First-principles data

Task: estimate the r2SCAN+DMFT at 600 K with a fixed double counting, paramagnetic result for Mn2IrPd [P4/mmm] (double counting: fixed, kelvin: 600).
Answer: gap in the paramagnetic DMFT spectral function 0.0 eV, largest long-time local moment (z component, paramagnetic DMFT) 3.58 Bohr magnetons and largest unscreened (instantaneous) local moment along one axis within DMFT 3.75 Bohr magnetons

Task: estimate the r²SCAN result for Cu6FeO8 [#225].
Answer: bulk modulus B 155 GPa

Q: What does r²SCAN give for a (301)-oriented Pt2Al3Si surface [#51]?
A: The γ_surf is 1.41 J/m^2.

Q: What does r²SCAN give for GaHf2O4 [#6]?
A: The crystallographic density Dx is 8.57 g/cm^3, the ΔE vs. competing phases is 93 meV per atom, the crystal binding energy relative to isolated atoms is 7.01 eV per atom and the electronic DOS g(EF) is 0.06 per eV per atom.

Task: estimate the r2SCAN+U+rVV10 result for CrC3O6 [#2].
Answer: crystallographic density Dx 2.93 g/cm^3 and ΔE vs. competing phases 50 meV per atom

Task: estimate the r²SCAN result for Zn2In2NbN5 [#36] (remark: the magnetic order is undecided).
Answer: net magnetization 0.03 μB/atom

Task: estimate the r²SCAN result for a (103)-oriented FeNi5Ge2 surface [#141].
Answer: electron work function 4.78 eV

Task: estimate the r²SCAN result for K2NaMnH6 [#225].
Answer: volume 13.6 Å³/atom

Q: What does r²SCAN give for YAuF6 [I4/m]?
A: The volume is 13.9 Å³/atom.

Task: estimate the r2SCAN+rVV10 result for Ba2GaSe3 [#4].
Answer: calculated energy band gap 2.29 eV

Q: What does r²SCAN give for WIrAl3Si [#38]?
A: The modulus of rigidity is 137.7 GPa and the Young's modulus E is 335 GPa.

Q: What does r²SCAN give for Ti2O [#58]?
A: The bulk modulus B is 197 GPa.